Formula, Space group, Method, B0 [GPa]
MgSiP2O8, C2/m, GGA-PBEsol, 99
HfZnF6, R-3, PET-MAD-S 1.6 (machine-learned potential), 15
BiCoS4, C2/m, vdW-DF2, 38
GeSi10C, P3m1, MACE-MPA-0 (machine-learned potential), 80